DFT results

Within optB88-vdW//rev-vdW-DF2, RuF3* → RuF2* + F* on Ru(0001) (remark: the same calculation in rev-vdW-DF2 missed its lab check) is found to have an activation barrier from the adsorbed reactant of 0.44 eV.